Crystal; Space group; Method; Result
Li3Mn2NiP3; P4/nmm; r2SCAN meta-GGA; "energy above competing phases 58 meV/atom; states at Fermi level 0.16 per eV per atom"
Sb4Te3; R-3m, #166; DFT (PBE); volume 33.1 Å³ per atom